Calculated properties

Q: What does r2SCAN+rVV10 give for Ti6V6Cr2Cu (space group Fmmm) (remark: doubtful: it includes the strain energy of another functional's geometry)?
A: The energy of mixing ΔE_mix (reference states: Ti2V2Cu and Ti2V2Cr, both in space group I4/mmm) is -33.88 meV/atom.